Calculated properties

Crystal  System  Functional  Valence band maximum below the vacuum level [eV]
(001) monoclinic hafnium oxide surface  5.2 Å thick layer  DFT-LDA  7.29
BAs (boron arsenide)  2D sheet  r2SCAN meta-GGA  5.09